Compound	Symmetry	Case	Method	Remark	Result	measured
MgPb3Se2Te2	Cmm2	-	DFT (LDA)	-	mean electron effective mass 0.13 m_e	-
MnZn7	R-3m	-	DFT-r2SCAN	-	net magnetic moment 0.00 μB/atom	-
Be2CuScTe4	I-42m	-	SevenNet-l3i5 (machine-learned potential)	-	shear modulus (Hill average) 16.59 GPa; Young's modulus (Hill average) 44.39 GPa; elastic constant C11 56.46 GPa; elastic constant C12 38.08 GPa; elastic constant C13 38.53 GPa; elastic constant C33 69.31 GPa	-
Hf2Ni2AlAs	I-42d	-	MACE-MPA-0 (machine-learned potential)	-	volume 16.9 Å³/atom	-
chalcopyrite silver aluminium selenide	-	-	DFT-PBEsol	-	mean electron effective mass 0.12 m_e	-
CsBrF6	R-3m	+3% uniaxial strain along [0001], other dimensions held	DFT-HSE06	-	mean distance to the nearest neighbour 2.053 Å; shortest distance from Cs to its first shell of neighbours 3.379 Å; longest distance from Cs to its first shell of neighbours 3.379 Å	-
ScTeCl	-	sheet	DFT-PBEsol	-	mean in-plane Young's modulus of the sheet 41.47 N/m	-
AuSn4	I41/a	-	DFT (LDA)	-	density of states within about 0.2 eV of the Fermi level 0.497 states/eV per atom	-
CoAlSi	Pnma	-	PBEsol+DMFT	-	largest lasting moment of a d shell in the paramagnet 0.085 μB; largest instantaneous moment of a d shell 1.302 μB; mass enhancement of the quasiparticles 1.172	-
CoAg2	I4/mmm	-	MACE-MPA-0 (machine-learned potential)	without LO-TO splitting	highest zone-center phonon frequency 176 cm-1	-
C28H20N2O2S2	P21/c	external pressure of 0.5 GPa	r2SCAN+D3(BJ)	-	lowest optical phonon at the zone centre (negative if imaginary) 32.68 cm⁻¹	-
Ag8Bi2Sb	C2/m	-	DFT-PBEsol	-	theoretical band gap 0.00 eV	-
MoCo2Ti	P4/mmm	at 10 GPa	DFT-r2SCAN	-	density of states within about 0.2 eV of the Fermi level 1.104 states/eV per atom; mean Fermi velocity 3.649 10⁵ m/s; enthalpy relative to the I4/mmm structure 8.79 meV/atom	-
MnCu2TeO6	R3	+1.5% biaxial strain in the (0001) plane, other dimensions held	DFT-PBEsol	doubtful: the result may have an error that comes from the set-up or the analysis	shortest distance from Mn to its first shell of neighbours 1.919 Å	-
arsenic selenide	C2/m	external pressure of 1.5 GPa	HSE06+D3	-	longest distance from Se to its first shell of neighbours 2.801 Å; change in volume -5.931 %	-
rock-salt InP	Fm-3m	+2.4% uniaxial strain along [110], other dimensions held	DFT-r2SCAN	-	mean distance to the nearest neighbour 2.747 Å; shortest distance from In to its first shell of neighbours 2.747 Å; longest distance from In to its first shell of neighbours 2.781 Å	-
SrY3Mg4	P4/mmm	-	PBEsol+U	-	volume 28.3 Å³/atom	-
CoPt12Rh3	P4/mmm	-	vdW-DF	-	density of states within about 0.4 eV of the Fermi level 1.514 states/eV per atom; spin polarisation near the Fermi level -8.75 %; largest spin moment on one atom 1.984 μB	-
HfZrZn12In2	I4/mmm	-	MACE-MPA-0 (machine-learned potential)	-	volume 17.2 Å³/atom	-
AgFe2SbTe4	Aem2	-	PBEsol+DMFT	-	largest lasting moment of a d shell in the paramagnet 2.577 μB; largest instantaneous moment of a d shell 2.743 μB	-
UIn3	Pm-3m	-	DFT-PBEsol	-	lattice constant a 4.558 Å; density 10.22 g/cm³; mean distance to the nearest neighbour 3.223 Å	a = 4.61 Å (AuCu3 type, given as U-U distance)
Ta2PdNi3Al2	P3m1	-	r2SCAN-L	doubtful: it includes the strain energy of another functional's geometry	formation energy -0.43 eV/atom	-
WMo11	Immm	-	DFT-r2SCAN	-	lattice constant a 4.465 Å; lattice constant b 6.312 Å; lattice constant c 13.39 Å; density 10.91 g/cm³; mean distance to the nearest neighbour 2.730 Å	-
Al2GeSe	I-42d	-0.8% equibiaxial strain in (001)	DFT-HSE06	-	lattice constant a 5.680 Å; lattice constant c 11.67 Å; density 3.627 g/cm³; mean distance to the nearest neighbour 2.456 Å; shortest distance from Ge to its first shell of neighbours 2.429 Å; longest distance from Ge to its first shell of neighbours 2.429 Å	-
Sr4Au4AsPBi2	P3m1	-	PET-MAD-S 1.6 (machine-learned potential)	-	formation energy -0.90 eV/atom	-
ordered Cs1.5Na1.5Bi	P3m1	-	PBEsol+D3(BJ)	doubtful: it includes the strain energy of another functional's geometry	formation energy -0.43 eV/atom	-
Hg4Cu3	I4/mmm	-	DFT-PBEsol	-	bulk modulus 91 GPa	-
silver indium selenide	R-3m	-	DFT-r2SCAN	-	formation energy -0.47 eV/atom	AgInSe2 (I-42d): formation enthalpy = -241.8 kJ/mol
Fe2Al	P-3m1	-	DFT-PBEsol	-	lowest optical phonon at the zone centre (negative if imaginary) 196.3 cm⁻¹	-
Sn5S2Se2Te	R3m	-0.8% equibiaxial strain in (10-10)	DFT-r2SCAN	doubtful: the cells may differ in a second way, such as a distortion that only some of them made, so their differences needn't come from the stated change	energy relative to the unstrained cell -1.298 meV/atom; mean in-plane stress, positive in tension 0.497 GPa	-
SrAu4Sn	F-43m	-	BEEF-vdW	-	volume 22.9 Å³/atom	-
W3Pt	Pm-3n	+1% equibiaxial strain in (001)	PET-OMAD-S (machine-learned potential)	-	volume 15.7 Å³/atom	-